[DFT (r2SCAN)] CaCu3Rh4O12 (space group Im-3): magnetization M = 0.05 μB per atom
[r2SCAN+rVV10] CuS2O5 (space group C2/c): magnetization M = 0.00 μB per atom
[DFT (r2SCAN)] K2ReO4 (space group C2/m): magnetization M = 0.00 μB per atom
[DFT (r2SCAN)] Sc2RuIn3 (space group P6_3/mmc): magnetization M = 0.11 μB per atom
[DFT (r2SCAN)] Ni3Zn (space group Pm-3m): magnetization M = 0.36 μB per atom
[r2SCAN+U+rVV10] MnI3 (space group C2/m): magnetization M = 1.00 μB per atom
[DFT (r2SCAN)] Li2Ti2Ir2GaSi (space group P-4m2): magnetization M = 0.04 μB per atom
[r2SCAN+rVV10] Rb6VP4 (space group P6_3mc): magnetization M = 0.09 μB per atom
[DFT (r2SCAN)] Ti2NiPtAl2 (space group P-6m2): magnetization M = 0.00 μB per atom
[r2SCAN+U] CuNi2Ti3(PO4)6 (space group P1): magnetization M = 0.14 μB per atom
[DFT (r2SCAN)] LiBi2PdO6 (space group R3): magnetization M = 0.00 μB per atom
[r2SCAN+U] KCu4F8 (space group C2/m): magnetization M = 0.23 μB per atom
[DFT (r2SCAN)] Mg2MnPd4Sb (space group R-3m): magnetization M = 0.00 μB per atom
[r2SCAN+rVV10] C22H24CuN14O6 (space group P-1): magnetization M = 0.01 μB per atom
[DFT (r2SCAN)] V3Zn (space group Cmmm): magnetization M = 0.00 μB per atom
[DFT (r2SCAN)] Y5Te (space group Cm): magnetization M = 0.01 μB per atom